Calculated properties

- RuIrO4 (Cmmm, #65), -2.25% biaxial strain parallel to (100), zero out-of-plane strain: r²SCAN average nearest-neighbour interatomic distance 1.924 Å, shortest Ru–neighbor distance in the first coordination shell 1.928 Å, distance from ruthenium to the furthest atom in its first coordination sphere 1.944 Å
- PbZnF4 (Cmmm), on the lattice of CdZnF4: LDA average nearest-neighbour interatomic distance 1.965 Å, mean bond length between the Pb site and its 6 nearest neighbours 2.274 Å
- NbTeSe, sheet: GGA-PBEsol average nearest-neighbour interatomic distance 2.653 Å, distance between the outermost atomic planes 3.849 Å, cell length a 3.476 Å, unit-cell edge length b 6.042 Å, mean bond length between the Nb site and its 6 nearest neighbours 2.686 Å
- alpha-molybdenum(VI) oxide (Pnma, #62), +2% strain along [100], no Poisson relaxation: rev-vdW-DF2 average nearest-neighbour interatomic distance 1.770 Å, shortest Mo–neighbor distance in the first coordination shell 1.684 Å, distance from molybdenum to the furthest atom in its first coordination sphere 1.948 Å
- Co3Ni5Si3Ge (Pm, #6), shear strain of +3.38% between the [001] and [100] directions: GGA-PBEsol average nearest-neighbour interatomic distance 2.305 Å, shortest Ge–neighbor distance in the first coordination shell 2.323 Å, distance from germanium to the furthest atom in its first coordination sphere 2.650 Å
- B3 zinc(II) oxide, +3% biaxial strain parallel to (111), zero out-of-plane strain: GGA-PBEsol average nearest-neighbour interatomic distance 2.005 Å, shortest Zn–neighbor distance in the first coordination shell 2.005 Å, distance from zinc to the furthest atom in its first coordination sphere 2.017 Å
- Zr4AlN3 (P63/mmc, #194), at the lattice parameters of Ti4AlN3: GGA-PBE average nearest-neighbour interatomic distance 2.205 Å, average first-shell bond length around the Zr site 2.145 Å
- CdZn2S3 (P3m1), +1.6% biaxial strain in the (0001) plane, other dimensions held: GGA-PBEsol average nearest-neighbour interatomic distance 2.369 Å, shortest S–neighbor distance in the first coordination shell 2.325 Å, distance from sulfur to the furthest atom in its first coordination sphere 2.531 Å
- AgInCl4 (C2/m, #12), +1.5% biaxial strain parallel to (100), zero out-of-plane strain: PBE+D3(BJ) average nearest-neighbour interatomic distance 2.570 Å, shortest In–neighbor distance in the first coordination shell 2.482 Å, distance from indium to the furthest atom in its first coordination sphere 2.617 Å
- FeCoGeSi (P21, #4), +1.5% biaxial strain parallel to (001), zero out-of-plane strain: GGA-PBE average nearest-neighbour interatomic distance 2.341 Å, shortest Si–neighbor distance in the first coordination shell 2.320 Å, distance from silicon to the furthest atom in its first coordination sphere 2.900 Å
- BaNi2GeAs (C2/m, #12), +2% strain along [010], no Poisson relaxation: GGA-PBEsol average nearest-neighbour interatomic distance 2.508 Å, shortest Ba–neighbor distance in the first coordination shell 3.260 Å, distance from barium to the furthest atom in its first coordination sphere 3.775 Å
- rhombohedral germanium monotelluride, +2% biaxial strain parallel to (0001), zero out-of-plane strain: GGA-PBEsol average nearest-neighbour interatomic distance 2.858 Å, shortest Te–neighbor distance in the first coordination shell 2.858 Å, distance from tellurium to the furthest atom in its first coordination sphere 3.160 Å
- GeZrTiO6 (P3m1, #156), at the lattice parameters of HfZrTiO6: GGA-PBE average nearest-neighbour interatomic distance 2.053 Å, mean bond length between the Ge site and its 8 nearest neighbours 2.120 Å
- Bi2Sb4Te9, sheet, -2% biaxial strain in its plane: GGA-PBE average nearest-neighbour interatomic distance 3.037 Å, distance between the outermost atomic planes 7.686 Å, shortest Bi–neighbor distance in the first coordination shell 3.067 Å, distance from bismuth to the furthest atom in its first coordination sphere 3.246 Å
- LaGa2N3 (P-3m1, #164), at the lattice parameters of LaIn2N3: GGA-PBEsol average nearest-neighbour interatomic distance 2.391 Å, mean bond length between the Ga site and its 6 nearest neighbours 2.366 Å
- SnSi3 (P3m1, #156), shear strain of +4.5% between the [11-20] and [0001] directions: r²SCAN average nearest-neighbour interatomic distance 2.431 Å, shortest Sn–neighbor distance in the first coordination shell 2.511 Å, distance from tin to the furthest atom in its first coordination sphere 2.719 Å